Calculated properties

Crystal & Symmetry & Method & Result \\
\hline
Sr$_5$Rh$_6$O$_{18}$ & Im$\bar{3}$ & DFT (r2SCAN) & CIE 1976 a,b chroma 4; CIE L* 57; a* (redness/greenness) -3; b* (yellowness/blueness) -2; fraction of incident solar radiation absorbed by a flat surface 75 %; visible light transmittance of a film 10 nm thick 63 % \\
TiPtZn2 & Fm-3m & DFT (r2SCAN) & CIE 1976 a,b chroma 10; CIE L* 76; a* (redness/greenness) -2; b* (yellowness/blueness) 9; smallest principal value of ħω_p 2.72 eV; principal plasma energy ratio ħω_p,mid/ħω_p,max 0.84 \\
LaCoGe & P4/nmm & DFT (r2SCAN) & CIE 1976 a,b chroma 4; CIE L* 71.5; a* (redness/greenness) 4; b* (yellowness/blueness) -1; smallest principal value of ħω_p 1.19 eV; principal plasma energy ratio ħω_p,mid/ħω_p,max 0.88 \\
Co$_2$TiGe & F$\bar{4}$3m & DFT (r2SCAN) & CIE 1976 a,b chroma 3; CIE L* 76; a* (redness/greenness) 2; b* (yellowness/blueness) 3; smallest principal value of ħω_p 1.77 eV; principal plasma energy ratio ħω_p,mid/ħω_p,max 0.85 \\
Fe$_5$Si$_2$B & I4/mcm & DFT (r2SCAN) & CIE 1976 a,b chroma 4; CIE L* 78; a* (redness/greenness) 0.00; b* (yellowness/blueness) 4; smallest principal value of ħω_p 1.26 eV; principal plasma energy ratio ħω_p,mid/ħω_p,max 0.95 \\
YCoGa2 & Cmmm & DFT (r2SCAN) & CIE 1976 a,b chroma 15; CIE L* 79; a* (redness/greenness) -1; b* (yellowness/blueness) 15; smallest principal value of ħω_p 1.33 eV; principal plasma energy ratio ħω_p,mid/ħω_p,max 0.67 \\
Nb$_2$FeCo$_3$ & P6$_3$/mmc & DFT (r2SCAN) & CIE 1976 a,b chroma 3; CIE L* 83; a* (redness/greenness) 0.00; b* (yellowness/blueness) 3; smallest principal value of ħω_p 1.70 eV; principal plasma energy ratio ħω_p,mid/ħω_p,max 0.97 \\
Cr4Ga2CN & P-3m1 & DFT (r2SCAN) & CIE 1976 a,b chroma 2; CIE L* 75.5; a* (redness/greenness) -1; b* (yellowness/blueness) 2; smallest principal value of ħω_p 1.45 eV; principal plasma energy ratio ħω_p,mid/ħω_p,max 0.89 \\